DFT results

L12 Fe3Pt (Pm-3m), +1% biaxial strain in the (111) plane, other dimensions held / MACE-MPA-0 (machine-learned potential) / total energy per atom referenced to zero strain 3.124 meV per atom / average in-plane normal stress (+ tensile, − compressive) 3.752 GPa